Computed values

| compound | symmetry | case | theory | work function Φ [eV] |
|---|---|---|---|---|
| (0 0 1) ordered Zr0.5Ti0.5Se2 surface | P2/m, No. 10 | outermost layer 2 Se, subsurface ZrTi | r2SCAN+rVV10 | 5.59 |
| LaNiSb | P63/mmc | (10-10) surface, ending in half a plane of La over NiSb | r²SCAN | 1.71 |
| (1 1 0) Mn3NPd antiperovskite surface | - | outermost layer MnPdN, subsurface 2 Mn | r²SCAN | 4.09 |
| CaMgPt2Si2 | P-3m1 | (10-11) surface, ending in Pt over Si | r²SCAN | 4.19 |